DFT results

When a sheet of InScSTe2 (-1% biaxial strain in its plane) is calculated with LAK (remark: doubtful), the EA is 4.58 eV.
When a two-dimensional (2D) nanosheet of Ge$_3$Si$_3$P$_4$As$_2$ is calculated with HSE06@PBE (remark: doubtful), the EA is 3.57 eV.
We ran LDA on a two-dimensional (2D) nanosheet of HgZnCl$_4$ and found that its EA is 5.31 eV.
When a sheet of Sn2BiNbO6 (+0.8% biaxial strain in its plane) is calculated with r2SCAN, the EA is 2.79 eV.
We ran rev-vdW-DF2 on a two-dimensional (2D) nanosheet of SnGeSeTe (+0.8% uniaxial strain along the shortest lattice vector) (remark: doubtful) and found that its EA is 3.49 eV.
We ran PBE+D3(BJ) on a two-dimensional (2D) nanosheet of BiPN$_2$F$_2$ and found that its EA is 2.65 eV.
When a two-dimensional (2D) nanosheet of SnSiS$_2$Se$_2$ is calculated with HSE06@PBE (remark: doubtful), the EA is 5.59 eV.
We ran PBE on a two-dimensional (2D) nanosheet of Hf$_4$N$_4$Cl$_3$Br (remark: doubtful) and found that its EA is 3.99 eV.
We ran LDA on a sheet of HfSSe (remark: doubtful) and found that its EA is 5.25 eV.
When a two-dimensional (2D) nanosheet of InSbSeTe$_2$ is calculated with optB88-vdW (remark: doubtful), the EA is 5.02 eV.
When a sheet of CdI2 is calculated with HSE06, the EA is 3.44 eV.
We ran PBEsol on a two-dimensional (2D) nanosheet of Bi$_2$Te$_3$ and found that its EA is 4.46 eV.